Calculated properties

1. Ag2CeYSe4 (C2/m): DFT (PBEsol) average Ag-site bond length (6 nearest neighbors) 2.853 Å